{"formula": "amorphous SiO2 with a surface OH density of 4.1 nm⁻²", "case": "Co atom (in a molecule with no bond to the surface; bonded to 5 C and Co; one of 2 alike) of intact adsorbed dicobalt hexacarbonyl tert-butylacetylene, at a coverage of 0.69/nm²", "xc": "HSE06 ΔSCF on r²SCAN+rVV10 geometries", "remark": "not checked against measurements; one small patch, and a learned potential made the glass; the surface is metastable, as it has a lower form; less sure for a transition metal in a compound", "core-level Co 2p3/2 binding-energy shift (relative to Co bonded to 5 C and Co in gaseous CCTBA) [eV]": -0.61}
{"formula": "SiHCl3* → SiCl3* + H* on O-precovered Co/Si-terminated CoSi(100) (7.7 O/nm²)", "case": "A = 1.17 nm²", "xc": "optB88-vdW//rev-vdW-DF2", "remark": "not checked against measurements; the surface itself rearranges; the layer rearranges into a lower form than its reference; an adsorbed state may be short-lived; it may split as it lands; the layer has a lower arrangement that the search missed", "ΔrE for separately adsorbed species [eV]": -1.09}
{"formula": "β-phase Si3N4(0001) covered by 6.0 OH and 6.0 NH per nm²", "case": "reaction O-H* + Ru(EtCp)2 → O-Ru(EtCp)* + EtCpH (Ru(EtCp)2 = bis(ethylcyclopentadienyl)ruthenium) at a full inhibitor layer of (dimethylamino)trimethylsilane (bound by SiMe3(NMe2) + H* → SiC3H9* + C2H7N; 2.0 per nm²), supercell area of 1.50 nm²", "xc": "r²SCAN+rVV10", "remark": "not checked against measurements; the slab has a lower form", "reaction energy to the adsorbed products, relative to the separated reactants [eV]": 2.46, "reaction energy from the separated reactants to the separated products [eV]": 2.62}
{"formula": "reaction HCN(a) → CH(a) + N(a) on PtSi(011), Si termination, b < a < c axis convention", "xc": "r²SCAN+rVV10//rev-vdW-DF2", "remark": "the same calculation in rev-vdW-DF2 missed its lab check; the surface itself rearranges; a much lower path may exist", "activation barrier relative to the adsorbed reactant [eV]": 2.11, "apparent activation barrier, referenced to the gas-phase reactant [eV]": 0.72}
{"formula": "180-degree domain wall on (11-20) in R3c-phase LiNb0.364Ta0.636O3", "case": "the Y wall, one random arrangement of 220 sites", "xc": "r²SCAN on r²SCAN+rVV10 geometries", "remark": "not checked against measurements", "γDW [mJ/m²]": 111, "average domain wall migration barrier per unit area for a one-step advance of a flat wall [mJ/m²]": 27}
{"formula": "amorphous 2:2:1 indium-gallium-zinc oxide", "case": "O atom (bonded to 1 In, 1 Ga and 1 Zn; 3.43 Å from the defect) at interstitial H (charge -1; as a hydroxyl; nearest metals Zn at 2.6 Å, In at 2.7 Å, In at 2.8 Å, In at 3.0 Å and Ga at 3.2 Å)", "xc": "r2SCAN meta-GGA", "remark": "not checked against measurements; a learned potential made the glass; metals trap two of the electrons, and in HSE06 such forms are almost never as stable as charge +1; includes a lasting rearrangement of the glass; without the cell's charged background, about 0.2 eV higher per unit of positive charge; with the core hole its sign may differ", "O 1s BE shift (initial state only) vs. mean O BE of the defect-free film [eV]": -0.24, "initial-state oxygen 1s core-electron binding energy minus that of the same atom without the defect [eV]": -0.32}
{"formula": "the gas-phase dissociative ionization e⁻ + n-C6H14 → CH3CH2CHCH2CH2CH3⁺ + H + 2 e⁻", "case": "parent molecule: hexane", "xc": "B2GP-PLYP-D3(BJ)//ωB97X-D3(BJ)", "remark": "this method's mean absolute error is over its lab check's limit", "Eth (thermochemical, 0 K) [eV]": 11.03}
{"formula": "gas-phase dissociation TeMe(SMe) → Te(SMe) + CH3", "xc": "PBE0-D3(BJ)//ωB97X-D3(BJ)", "remark": "not checked against measurements", "bond cleavage energy at 0 K [eV]": 2.10}
{"formula": "gas-phase reaction RhF → Rh + F", "xc": "PBE0-D3(BJ)", "remark": "spin-orbit coupling is treated only roughly", "Rh-F internuclear distance to the outgoing ligand in the undissociated reactant [Å]": 1.936, "total Wiberg-Mayer bond index to the leaving ligand": 0.60, "reciprocal of the compliance constant of the bond that breaks [N/m]": 281, "Q_Bader(L), L = leaving ligand, reactant geometry [e]": -0.67, "unrelaxed electronic dissociation energy [kJ mol⁻¹]": 407}
{"formula": "cubic Cu", "sg": "Fm-3m", "case": "O adatom on the (111) surface, non-reconstructed (332) vicinal, 11.7 Å terraces separated by close-packed type-B steps with triangular microfacets, O occupying fcc step sites 7.6 Å apart along the step, each binding 2 Cu on the step edge and 1 in the terrace", "xc": "DFT (PBEsol)", "remark": "not checked against measurements", "E − E(most stable terrace site) [eV]": -0.29}
{"formula": "gaseous CuCl(vtms)⁺", "case": "doublet, rearranged, cation of: chloro(vinyltrimethylsilane)copper", "xc": "ωB97X-D3(BJ)", "distance between Cu and Cl [Å]": 2.069, "shortest copper–carbon distance [Å]": 2.118}
{"formula": "gaseous As(CF3)2⁺", "case": "singlet, rearranged, cation of: bis(trifluoromethyl)arsenic", "xc": "ωB97X-D3(BJ)", "Hirshfeld charge on As [e]": 0.55}
{"formula": "*Ta(NH2)Cl2 + *H → *Ta(NH2)Cl + *HCl step over N-terminated ε-phase TaN(10-11)", "xc": "rev-vdW-DF2", "remark": "a much lower path may exist; the saddle is mainly another motion than the bond's breaking; a reactant or product has no intact minimum", "d(Ta–Cl) at the transition state for the bond being cleaved [Å]": 4.13, "Cl–H distance in the transition state, forming bond [Å]": 1.31, "ν_imag of the transition state (magnitude, slab frozen) [1/cm]": 183, "transition-state net Bader charge of the adsorbate [e]": 0.00, "E_ZPE(TS) − E_ZPE(IS) [eV]": -0.05}
{"formula": "clean Si(001)-(2×1) surface", "case": "band of the Ge-Si stretch of SiH2 bonded to C and Ge (one mode per cell) at the reacting site after the step SiH3CH3(g) → SiH2CH3* + H* (at neighbouring atoms of two dimers in one row (bare Ge and bare Ge)), simulation cell of 2.4 nm²", "xc": "r²SCAN+rVV10", "remark": "not checked against measurements; this method's intensities are noisy on Si and Ge, and weak ones by twofold or more; the product may have lower forms", "out-of-plane IR intensity per cell [km/mol]": 0.4}
{"formula": "CrB-type ScSi", "xc": "r2SCAN meta-GGA", "remark": "not checked against measurements", "ballistic-limit conductance per cross-sectional area, current crossing the (001) plane [×10¹⁵ S/m²]": 0.819, "ballistic-limit conductance per cross-sectional area, current crossing the (100) plane [×10¹⁵ S/m²]": 0.250, "ballistic-limit conductance per cross-sectional area, current crossing the (010) plane [×10¹⁵ S/m²]": 0.321, "ballistic-limit conductance per cross-sectional area, current crossing the (110) plane [×10¹⁵ S/m²]": 0.269, "ballistic-limit conductance per cross-sectional area, current crossing the (101) plane [×10¹⁵ S/m²]": 0.627, "ballistic-limit conductance per cross-sectional area, current crossing the (011) plane [×10¹⁵ S/m²]": 0.772}
{"formula": "the reaction HCHO* → CH2* + O* on Ru(0001) precovered with 1.9 (EtCp) per nm²", "case": "1.59 nm² cell", "xc": "harmonic transition-state theory on rev-vdW-DF2", "remark": "this method missed its lab check on clean surfaces' barriers", "200 °C forward rate constant, log10(k/s⁻¹)": 4.1, "300 °C forward rate constant, log10(k/s⁻¹)": 5.7, "400 °C forward rate constant, log10(k/s⁻¹)": 6.9, "log10 of the backward rate constant in site⁻¹ s⁻¹ at 300 °C and unit coverages": -4.2}